{"formula": "hexagonal AuBaPt4", "sg": "P-6m2, #187", "xc": "PET-OMat-S (machine-learned potential)", "bulk modulus [GPa]": 134}
{"formula": "tetragonal CsKRb2S2", "sg": "P-4m2, #115", "xc": "SevenNet-l3i5+D3(BJ) (machine-learned potential)", "bulk modulus [GPa]": 17}
{"formula": "tetragonal CdHgS2", "sg": "P-4m2, #115", "xc": "CHGNet 0.3.0 (machine-learned potential)", "remark": "without LO-TO splitting", "top optical phonon [cm⁻¹]": 269}
{"formula": "hexagonal N3TiWZr", "sg": "P-6, #174", "xc": "LDA", "density of states within about 0.2 eV of the Fermi level [states/eV per atom]": 0.532}
{"formula": "hexagonal Pt5W", "sg": "P-62m, #189", "case": "at 6 gigapascals", "xc": "r²SCAN", "lowest optical phonon at the zone centre (negative if imaginary) [cm⁻¹]": 78.44}
{"formula": "trigonal CHf4In2O", "sg": "P-3m1, #164", "xc": "r²SCAN+SOC", "density of states within about 0.2 eV of the Fermi level [states/eV per atom]": 0.451}
{"formula": "trigonal BaLi2Se2", "sg": "P-3m1, #164", "xc": "TASK", "calculated smallest direct gap [eV]": 4.368}
{"formula": "cubic NbRh", "sg": "Pm-3m, #221", "case": "using the MnRh cell parameters", "xc": "GGA-PBEsol", "density of states within about 0.2 eV of the Fermi level [states/eV per atom]": 1.443, "mean Fermi velocity [10⁵ m/s]": 4.681}
{"formula": "orthorhombic B4VZr2", "sg": "Immm, #71", "case": "(001)-plane biaxial strain: +2.4%", "xc": "HSE", "density of states within about 0.2 eV of the Fermi level [states/eV per atom]": 0.352, "energy relative to the unstrained cell [meV/atom]": 13.20, "mean in-plane stress, positive in tension [GPa]": 8.096}
{"formula": "tetragonal Ga2InTi", "sg": "P4/mmm, #123", "xc": "RPA@r²SCAN", "energy of formation [eV per atom]": -0.18}
{"formula": "cubic Cs2IrLiO6", "sg": "Fm-3m, #225", "xc": "r²SCAN", "volume [Å³ per atom]": 15.4}
{"formula": "tetragonal AsCuLi2S4", "sg": "I-42m, #121", "xc": "PBEsol+D3+SOC", "mean electron mass [electron masses]": 0.42}
{"formula": "tetragonal AgGaMg2Se4", "sg": "I-42m, #121", "xc": "r²SCAN", "static permittivity": 8.0}
{"formula": "triclinic PSSe2Zn", "sg": "P-1, #2", "xc": "HSE06+D3(BJ)", "energy of formation [eV per atom]": -0.47}
{"formula": "monoclinic PtSi4TiZr2", "sg": "Pm, #6", "xc": "LDA", "remark": "doubtful: the average over energy may be far from the value at the Fermi level itself, and can even change the other way", "density of states within about 0.2 eV of the Fermi level [states/eV per atom]": 0.434}
{"formula": "cubic PbSe4Zn3", "sg": "P-43m, #215", "xc": "MACE-MPA-0 (machine-learned potential)", "remark": "without LO-TO splitting", "top optical phonon [cm⁻¹]": 170}